Calculated properties

Ag<sub>10</sub>SbPS<sub>8</sub> in Cm, #8 by r2SCAN => mean separation ⟨d⟩ between antimony and its 3 closest neighbors 2.448 Å, mean separation ⟨d⟩ between phosphorus and its 3 closest neighbors 2.157 Å
Sb<sub>2</sub>S<sub>3</sub> in C2/m, #12 by r2SCAN+D3(BJ) => mean separation ⟨d⟩ between antimony and its 3 closest neighbors 2.551 Å
Al2InB3Sb3As3 in Cm by r2SCAN => mean separation ⟨d⟩ between antimony and its 3 closest neighbors 2.455 Å, mean separation ⟨d⟩ between arsenic and its 3 closest neighbors 2.295 Å